DFT results

Fr$_{2}$LaAgBr$_{6}$ (space group Fm$\bar{3}$m, no. 225), neutral La self-interstitial ($\mathrm{La_{i}}$), 40-atom cell by DFT (LDA) (remark: doubtful: the moment doesn't fit the electron count, so bands are partly filled on this k-mesh) → total magnetic moment per cell 1.992 Bohr magnetons, maximum local spin moment 0.531 Bohr magnetons
SrPbHf$_{2}$O$_{6}$ (space group Amm2, no. 38), Nb-on-Hf substitution (NbHf), 1 in 6 by DFT-PBEsol → total magnetic moment per cell 1 Bohr magnetons, maximum local spin moment 0.375 Bohr magnetons
tetradymite-type Bi$_{2}$Se$_{2}$Te, Mo-on-Bi substitution (MoBi), 1 in 14 by DFT-r2SCAN → total magnetic moment per cell 3 Bohr magnetons, maximum local spin moment 2.458 Bohr magnetons
ScAuO$_{3}$ (space group Cmmm, no. 65), neutral vacancy on the Sc sublattice (VSc), 30-atom cell by BEEF-vdW → total magnetic moment per cell 2.943 Bohr magnetons, maximum local spin moment 0.395 Bohr magnetons
Nb$_{2}$W$_{2}$S$_{5}$Te$_{3}$ (space group P3m1, no. 156), vanadium-on-Nb substitution (site 2 of 2), 1 in 6 by HSE06+D3(BJ) (remark: doubtful) → total magnetic moment per cell 0.005 Bohr magnetons
KGdS2 (space group R-3m), N substituting for S, 12.5% N by DFT-PBEsol → total magnetic moment per cell 27 Bohr magnetons, maximum local spin moment 6.921 Bohr magnetons
zincblende magnesium selenide, Mo-on-Mg substitution (MoMg), 1 in 27 by r2SCAN+D3(BJ) → total magnetic moment per cell 4 Bohr magnetons, maximum local spin moment 2.913 Bohr magnetons
zinc-blende SiGe (space group F-43m), Ni substituting for Si, 1 in 27 by r2SCAN+rVV10 (remark: doubtful) → total magnetic moment per cell 0.250 Bohr magnetons, maximum local spin moment 0.092 Bohr magnetons
Cs2MnBr6 (space group Fm-3m), Nb substituting for Mn, 1 in 4 by DFT-r2SCAN → total magnetic moment per cell 10 Bohr magnetons, maximum local spin moment 3.579 Bohr magnetons
GeTi$_{3}$O$_{8}$ (space group P2/m, no. 10), H-on-O substitution (HO) (site 1 of 4), 6.25% H by DFT-r2SCAN (remark: doubtful) → total magnetic moment per cell 0.499 Bohr magnetons, maximum local spin moment 0.296 Bohr magnetons
MgZn$_{7}$O$_{8}$ (space group R3m, no. 160), Ni-on-Zn substitution (NiZn) (site 4 of 7), 1 in 21 by EV93 → total magnetic moment per cell 2.01 Bohr magnetons, maximum local spin moment 1.588 Bohr magnetons
Sr$_{3}$BSbO$_{3}$ (space group P6$_{3}$/mmc, no. 194), Sn-on-Sb substitution (SnSb), 1 in 6 by r2SCAN+D3(BJ) → total magnetic moment per cell 1 Bohr magnetons, maximum local spin moment 0.452 Bohr magnetons
cubic strontium ferrate(IV), neutral vacancy on the Fe sublattice (VFe), 35-atom cell by HISS → total magnetic moment per cell 20 Bohr magnetons, maximum local spin moment 3.236 Bohr magnetons
CaGe$_{2}$O$_{5}$ (space group P$\bar{1}$, no. 2), Na-on-Ge substitution (NaGe) (site 1 of 3), 1 in 8 by DFT-PBEsol → total magnetic moment per cell 3 Bohr magnetons
alpha-K$_{3}$NiO$_{2}$, Ag-on-Ni substitution (AgNi), 1 in 4 by DFT-HSE06 (remark: doubtful: two programs disagree under PBEsol) → total magnetic moment per cell 3 Bohr magnetons
Rb2PoBr6 (space group Fm-3m), Sb substituting for Po, 1 in 4 by DFT-r2SCAN → total magnetic moment per cell 0.998 Bohr magnetons, maximum local spin moment 0.179 Bohr magnetons
tetragonal lead titanium oxide (space group P4mm, no. 99), C-on-O substitution (CO) (1-fold site), 1 in 18 by r2SCAN+rVV10 → total magnetic moment per cell 2 Bohr magnetons, maximum local spin moment 0.923 Bohr magnetons
zinc-blende AlAs (space group F-43m), Nb substituting for Al, 1 in 27 by TPSSh → total magnetic moment per cell 2 Bohr magnetons, maximum local spin moment 1.291 Bohr magnetons
sulvanite-type copper vanadium selenide, Ni-on-Cu substitution ($\mathrm{Ni_{Cu}}$), 1 in 12 by DFT-PBEsol (remark: doubtful: the moment doesn't fit the electron count, so bands are partly filled on this k-mesh) → total magnetic moment per cell 0.627 Bohr magnetons, maximum local spin moment 0.326 Bohr magnetons
Y$_{2}$S$_{2}$Se (space group Immm, no. 71), P-on-S substitution (PS), 1 in 14 by DFT-r2SCAN → total magnetic moment per cell 1 Bohr magnetons
YAgPd$_{6}$O$_{8}$ (space group Pm$\bar{3}$, no. 200), N-on-O substitution (NO), 1 in 16 by r2SCAN+D3(BJ) (remark: doubtful: the moment doesn't fit the electron count, so bands are partly filled on this k-mesh) → total magnetic moment per cell 1.182 Bohr magnetons, maximum local spin moment 0.439 Bohr magnetons
In4GaN5 (space group I-4), Si substituting for N (next to 4 In), 1 in 15 by DFT-PBEsol → total magnetic moment per cell 1.073 Bohr magnetons, maximum local spin moment 0.225 Bohr magnetons
WAlO$_{4}$ (space group C2/m, no. 12), As-on-O substitution (AsO) (site 3 of 3), 1 in 24 by r2SCAN+D3(BJ) → total magnetic moment per cell 1 Bohr magnetons, maximum local spin moment 0.216 Bohr magnetons
NaGeSbO$_{5}$ (space group C2/c, no. 15), Al-on-Ge substitution (AlGe), 1 in 6 by DFT-PBEsol → total magnetic moment per cell 0.940 Bohr magnetons, maximum local spin moment 0.111 Bohr magnetons